Computed values

Task: estimate the r²SCAN result for rhombohedral Sb (R-3m) (at 1.5 GPa).
Answer: Drude ħω_p (rms average over x, y and z) 2.768 eV, ħω_p,ab 3.148 eV, intraband plasma energy for polarisation parallel to the c axis 1.777 eV, direction-averaged ρλ 68.64 10⁻¹⁶ Ω m², basal-plane ρλ 54.19 10⁻¹⁶ Ω m² and out-of-plane (c-axis) ρλ product 147.0 10⁻¹⁶ Ω m²